Computed values

formula; system; theory; result
layered hexagonal (held flat) ZnO with Mn on 16.7% of the cation sites; stress-free, one quasi-random Zn40Mn8O48 cell; r2SCAN+rVV10; "effective coordination number of zinc 4.4; mean interatomic distance from Zn to its bonded neighbors 2.029 Å; effective coordination number of manganese 4.7; mean interatomic distance from Mn to its bonded neighbors 2.098 Å; effective coordination number of oxygen 4.5; mean interatomic distance from O to its bonded neighbors 2.040 Å"
rock salt Zn0.67Mg0.33O with uncompensated vacancies on 4.17% of the O sites; fully relaxed, single Zn₃₂Mg₁₆O₄₆ SQS; r2SCAN+rVV10; "effective coordination number of zinc 5.6; mean interatomic distance from Zn to its bonded neighbors 2.127 Å; effective coordination number of magnesium 6.0; mean interatomic distance from Mg to its bonded neighbors 2.100 Å; effective coordination number of oxygen 6.0; mean interatomic distance from O to its bonded neighbors 2.116 Å"